Formula & System & Method & Remark & Maximum restoring force on Si(CH3)3 [eV/Å] & Δz of Si(CH3)3 at F_max [Å] & Polar emission angle of Si(CH3)3 on clearing the surface [degrees] & Lateral KE of the ejected Si(CH3)3 as it comes clear [eV] & Internal kinetic energy E_kin,int of Si(CH3)3 on clearing the surface [eV] & Slab kinetic energy as Si(CH3)3 clears the surface [eV] \\
\hline
amorphous SiO2 with 2.1 OSiMe3 and 2.1 OH per nm² & recoil ejection of Si(CH3)3 from the surface, kick along the outward normal to the group Si(CH3)3 as a whole, which has 1 Si-O bond to the surface and whose Si lies 2.09 Å below the highest atom, 1.45 nm² cell at 0 K, one trajectory after a recoil of 11.59 eV & r²SCAN molecular dynamics & a learned potential made the glass & 4.26 & 0.630 & 29 & 0.32 & 0.20 & 1.41 \\